Simulation summary

| Compound | Space group | System | Functional | Remark | Energy relative to the Fm-3m structure [meV/atom] |
|---|---|---|---|---|---|
| K3AlF6 | Fm-3m | Immm starting geometry | GGA-PBEsol | - | 0.01 |
| Cs2SnCl6 | I4/mmm | P21/c starting geometry | PBEsol+D3(BJ) | doubtful: it includes the strain energy of another functional's geometry | 0.01 |
| Cu2Ge | Pnma | - | r²SCAN+rVV10 | doubtful: it includes the strain energy of another functional's geometry | -61.50 |
| double perovskite Ba2LuRuO6 | - | P-1 starting geometry | MACE-MPA-0 (machine-learned potential) | not the ground state | 0.00 |
| VCu3 | P63/mmc | - | PBEsol+SOC | not the ground state; doubtful: it includes the strain energy of another functional's geometry | 56.15 |